a-InGaZnO4 cooled at a rate of 270 × 10¹² K/s, Ga atom (bonded to 4 O; 3.69 Å from the defect) at an O vacancy holding one H (charge +1; as H on metal; the missing O was bonded to 2 In and 1 Ga; nearest metals Ga at 1.9 Å, In at 2.1 Å, In at 2.5 Å, Ga at 3.5 Å and In at 3.5 Å) | r²SCAN (remark: such values missed their lab check; a learned potential made the glass) | quadrupole coupling C_Q of ⁷¹Ga: 30.3 MHz | field-gradient asymmetry η: 0.33
clean Si(100)-p(2×2) with buckled dimers, band of the rock of CH3 bonded to C (mixed with the C-C stretch of CH3 bonded to C; rock of CH3 bonded to N; the 2nd highest in wavenumber of 4 such; 5 modes per cell) at the reacting site after the step Hf(NEtMe)4 → Hf(NEtMe)3* + NEtMe*, 1.2 nm² supercell | r2SCAN+rVV10 (remark: the product may have lower forms) | harmonic wavenumber of the band's lowest mode: 1068 cm-1 | harmonic wavenumber of the band's highest mode: 1102 cm-1 | harmonic wavenumber (as seen by a field normal to the surface): 1071 cm-1 | harmonic wavenumber (as seen by a field parallel to the surface): 1091 cm-1
a free-standing (-101) film of 8 cation layers cut from monoclinic (P21/c) ZrO2, at +3% biaxial strain, bare | r2SCAN+rVV10 (remark: not checked against measurements; the k-mesh can miss a band edge) | electron affinity (from the bulk band edge, mean of both faces): 2.36 eV
reaction MoO2F2(g) + 3/2 N2H4(g) → Mo(s) + 3/2 N2(g) + 2 H2O(g) + 2 HF(g) | CCSD(T) with measured sublimation enthalpies | reaction enthalpy at 298 K: -2.36 eV
O-vacancy defect in a-In-Ga-Zn-O of metal composition In:Ga:Zn = 3:1:1 (atomic), structure 8, 168 atoms per cell | r²SCAN (remark: a learned potential made the glass; not checked against measurements; the RPA puts such levels lower in energy) | transition level below conduction band (+2/0, between each charge's most stable site): -0.80 eV
wurtzite GaN, N_i-B_Ga pair, charge 0, spin 1/2, about Cs symmetry, nucleus: Ga with 5 N at 1.98 to 2.17 Å, 2.17 Å from the atom with the most spin | PBEsol on HSE06 geometries | quadrupole coupling eQVzz/h of ⁶⁹Ga: 7.02 MHz | net spin on the atom (in its Voronoi cell): 0.000 electrons
a stack of amorphous Ta2O5 between TiN(001) electrodes with 5.2 more O per nm², interface 2 | r²SCAN (remark: one small model of the interface) | areal density of N-Ta bonds from electrode to oxide: 0.9 per nm² | mean length of N-Ta bonds from electrode to oxide: 2.81 Å | areal density of Ti-O bonds from electrode to oxide: 10.3 per nm² | mean length of Ti-O bonds from electrode to oxide: 1.81 Å
a-SiO2 with an OH site density of 4.1 sites/nm², reaction [C2H3O2]* + Ru(tmm)(CO)3 → [C2H3O2]Ru(tmm)(CO)2* + CO (Ru(tmm)(CO)3 = tricarbonyl(trimethylenemethane)ruthenium) at a full inhibitor layer of acetic acid (bound by AcOH + OH* → C2H3O2* + H2O; 3.4 per nm²), less one molecule per cell,, 1.45 nm² surface unit cell | optB88-vdW//r2SCAN+rVV10 (remark: not checked against measurements; one patch of a glass that a learned potential made; the slab has a lower form) | reaction energy (from the separated reactants to the adsorbed products): 0.55 eV | reaction energy (from the separated reactants to the separated products): 0.80 eV
amorphous HfO2 with 6.7 F per nm², C atom (bonded to 3 H and Si; one of 3 alike) of intact adsorbed SiMe3(NMe2), coverage 0.84 per nm² | r2SCAN+rVV10 (remark: one small patch, and a learned potential made the glass; the surface is metastable, as it has a lower form) | bond length C-H: 1.09 Å | bond length C-Si: 1.87 Å | height above the adsorbate-free surface's top heavy atom: 1.8 Å
freestanding Hf0.5Zr0.5O2 membrane with (110) faces and 8 cation layers, derived from the polar oIII polymorph (Pca2_1), polar c axis, layer-by-layer Hf/Zr ordering, 1 adsorbed HCl per face per 37 Å² surface unit cell | r2SCAN on r2SCAN+rVV10 geometries (remark: not checked against measurements) | surface energy (mean of both faces, relative to the crystal and free HCl at 0 K): 0.57 J/m2 | energy relative to the bulk monoclinic (P21/c) phase and free HCl at 0 K: 220.6 meV per cation | energy of the crystal that it was cut from relative to the bulk monoclinic (P21/c) phase: 55.3 meV per cation | energy change from the bare film (per HCl taken up, negative if favorable): -2.636 eV
an isolated pair of neutral S and Sc atoms, lowest electronic state found, relative to the separate atoms | scalar-relativistic ωB97M-V (remark: not checked against measurements) | interaction energy (0.15 Å apart): 11588.2 eV | interaction energy (0.2 Å apart): 6648.3 eV | interaction energy (0.25 Å apart): 4244.9 eV | interaction energy (0.3 Å apart): 2888.9 eV | interaction energy (0.35 Å apart): 1977.8 eV | interaction energy (0.4 Å apart): 1396.4 eV
NbAs in I41md, isolated 1.18 nm thick (001) slab, 8 atomic planes, different top and bottom terminations (top: Nb), 300 K, current flow in the better-conducting in-plane ⟨100⟩ direction | RPBE on rescaled r2SCAN geometries (remark: not checked against measurements) | ballistic conductance per width: 4.77 G₀/nm | ballistic conductance per cross-sectional area: 0.311 ×10¹⁵ S/m² | ratio to the bulk's ballistic conductance per area: 5.82 | ratio to the bulk's conductivity (at the same constant relaxation time): 3.90 | share of the ballistic conductance in the majority spin channel: 51 %
2L-PtSe2 (antiparallel, AbC AcB → AbC BaC sliding), with -2% biaxial strain applied, stacking notation starts at the bottom, capitals mark anions | LDA (remark: the same calculation in r2SCAN+rVV10 missed its lab check) | width of a shear domain wall (Frenkel-Kontorova model): 2.44 nm
bare Ru(0001), (cyclopentadienyl)tris(dimethylamido)hafnium adsorbed on a full inhibitor layer of hexanethiol (bound by HexSH → C6H13S* + ½ H2; 5.7 per nm²), 1.57 nm² cell | optB88-vdW//r2SCAN+rVV10 (remark: not checked against measurements) | molecular adsorption energy (negative if bound): -0.65 eV
amorphous Si3N4 with 4.3 NH2 and 4.3 NH per nm², reaction Mo(CO)6 → MoC6O6(NH2)* (in which the surface's Si-N bond parts, with what it took from the surface in brackets) at a full inhibitor layer of pivalic acid (bound by tBuCOOH + NH2* → C5H9O2* + NH3; 3.4 per nm²), less one molecule per cell,, 1.16 nm² cell | r2SCAN+rVV10 (remark: one patch of a glass that a learned potential made; the slab has a lower form) | reacting O-Si distance at the transition state: 1.86 Å | reacting C-N distance at the transition state: 1.45 Å | reacting Si-N distance at the transition state: 2.38 Å
gas-phase reaction Al(N(CH3)2)(CH3)2 → AlH(CH3)2 + CH3NCH2 | r2SCAN+rVV10//PBE0-D3(BJ) (remark: the same calculation in ωB97M-V missed its lab check) | reaction enthalpy at 298 K: 196.1 kJ/mol